DFT results

PtMoTe4 (space group P-6m2, no. 187) by LDA => volume 23.8 Å³/atom
magnesium selenide (space group P42/mnm, no. 136), (100) in-plane biaxial strain of -0.8% by r²SCAN (remark: without LO-TO splitting) => maximum zone-center phonon frequency (no LO-TO splitting) 320 cm^-1
LiMgLaPd2 (space group I-4m2, no. 119), +0.8% strain applied along the [100] axis by OFR2 => volume 20.0 Å³/atom
BaLiSi (space group P63/mmc, no. 194) by HSE12s+SOC (remark: doubtful: it relaxed to a cell whose proportions differ from the given one's by over 8%) => volume 28.5 Å³/atom
CaYPd4Ga2 (space group P-6m2, no. 187) by r²SCAN => resistivity ρ at 300 K 15.5 uOhm cm
Ti4Cr (space group I4/m) by RPA@r2SCAN => ΔH_f 0.07 eV/atom
Zr6MoSn (space group Pm-3) by PET-MAD-S 1.6 (machine-learned potential) => bulk modulus K 99 GPa
CaMg3C8 (space group Immm, no. 71) by PBEsol => average ε_∞ 4.153, directionally averaged long-wavelength refractive index 2.038
CrHfAs2 (space group P-3m1), +2% biaxial strain in the (0001) plane by LDA => net magnetization 0.00 μB/atom
Al6P3AsSb2 (space group P3m1), +0.5% uniaxial strain along [0001] by HSE06 => computed E_g^dir 0.810 eV
In2TeSSe (space group Cc, no. 9) by PBEsol+D3(BJ) (remark: doubtful: it relaxed to a cell whose proportions differ from the given one's by over 8%) => computed E_g^dir 1.177 eV
Zr6GaSb (space group Pm-3), on the lattice of Ta6GaSb by mBEEF => mean density of states in a window of roughly ±0.2 eV centred on E_F 1.143 states/eV per atom
V2ZnCu (space group P4mm) by AM05 => ΔH_f 0.09 eV/atom
Ca2AuP (space group R3m, no. 160) by PBEsol => computed energy band gap 0.26 eV
NaCl-type tungsten mononitride by HSE06 (remark: doubtful: it includes the strain energy of another functional's geometry) => energy relative to the WC-type phase 467.4 meV per atom
CuAu-ordered Ga0.5Al0.5As (space group P-4m2, no. 115) by PBEsol (remark: without LO-TO splitting) => maximum zone-center phonon frequency (no LO-TO splitting) 367 cm^-1